Computed values

* RbHgBrF₂ in No. 11: r2SCAN+rVV10 modulus of the bromine nuclear quadrupole coupling e²Qq/h 292 MHz, maximum bromine nuclear quadrupole resonance (NQR) frequency 146 MHz
* La₄CoZn in No. 216: DFT (r2SCAN) modulus of the zinc nuclear quadrupole coupling e²Qq/h 1.17 MHz, maximum zinc nuclear quadrupole resonance (NQR) frequency 0.351 MHz
* Ca₂Zn₄GaSi₃ in No. 115: DFT (r2SCAN) modulus of the gallium nuclear quadrupole coupling e²Qq/h 36.7 MHz, maximum gallium nuclear quadrupole resonance (NQR) frequency 18.4 MHz
* NaTl₃Ga₂I₆ in No. 12: r2SCAN+rVV10 modulus of the gallium nuclear quadrupole coupling e²Qq/h 1.26 MHz, maximum gallium nuclear quadrupole resonance (NQR) frequency 0.647 MHz
* Li₂Ba₂USe₅ in No. 12: r2SCAN+rVV10 modulus of the barium nuclear quadrupole coupling e²Qq/h 38.9 MHz, maximum barium nuclear quadrupole resonance (NQR) frequency 19.8 MHz
* K2LaNb5O15 in P4/mbm: DFT (r2SCAN) modulus of the lanthanum nuclear quadrupole coupling e²Qq/h 5.39 MHz, maximum lanthanum nuclear quadrupole resonance (NQR) frequency 1.15 MHz
* Rb₂BiCu₃F₁₂ in No. 12: r2SCAN+U modulus of the bismuth nuclear quadrupole coupling e²Qq/h 52.5 MHz, maximum bismuth nuclear quadrupole resonance (NQR) frequency 8.56 MHz
* C20H26MnN4O12S2 in P-1: r2SCAN+rVV10 modulus of the sulfur nuclear quadrupole coupling e²Qq/h 1.41 MHz, maximum sulfur nuclear quadrupole resonance (NQR) frequency 0.715 MHz
* ScCu9In2 in R-3m: DFT (r2SCAN) modulus of the indium nuclear quadrupole coupling e²Qq/h 12.2 MHz, maximum indium nuclear quadrupole resonance (NQR) frequency 2.03 MHz
* SrPtSb in I41md: r2SCAN+rVV10 modulus of the antimony nuclear quadrupole coupling e²Qq/h 49.5 MHz, maximum antimony nuclear quadrupole resonance (NQR) frequency 14.1 MHz
* BaSnOS in Pbcm: r2SCAN+rVV10 modulus of the sulfur nuclear quadrupole coupling e²Qq/h 14.7 MHz, maximum sulfur nuclear quadrupole resonance (NQR) frequency 7.34 MHz
* TiNb₂Ge₂ in No. 127: DFT (r2SCAN) modulus of the niobium nuclear quadrupole coupling e²Qq/h 14.9 MHz, maximum niobium nuclear quadrupole resonance (NQR) frequency 2.30 MHz, principal EFG component V_zz at the Ge site 5.62 ×10²¹ V/m², quadrupole asymmetry parameter for germanium 0.16, modulus of the germanium nuclear quadrupole coupling e²Qq/h 26.6 MHz, maximum germanium nuclear quadrupole resonance (NQR) frequency 4.43 MHz
* BaIn2GaSn in Imm2: DFT (r2SCAN) modulus of the gallium nuclear quadrupole coupling e²Qq/h 21.8 MHz, maximum gallium nuclear quadrupole resonance (NQR) frequency 12.0 MHz, principal EFG component V_zz at the Sn site 3.39 ×10²¹ V/m², quadrupole asymmetry parameter for tin 0.73
* RbK2CdF5 in Immm: DFT (r2SCAN) modulus of the potassium nuclear quadrupole coupling e²Qq/h 3.14 MHz, maximum potassium nuclear quadrupole resonance (NQR) frequency 1.62 MHz, principal EFG component V_zz at the Cd site 1.86 ×10²¹ V/m², quadrupole asymmetry parameter for cadmium 0.69
* SrCa₂Al₉ in No. 166: DFT (r2SCAN) modulus of the calcium nuclear quadrupole coupling e²Qq/h 0.280 MHz, maximum calcium nuclear quadrupole resonance (NQR) frequency 0.060 MHz
* Ca2Au3AlGe4 in P-4m2: DFT (r2SCAN) modulus of the aluminum nuclear quadrupole coupling e²Qq/h 5.81 MHz, maximum aluminum nuclear quadrupole resonance (NQR) frequency 1.74 MHz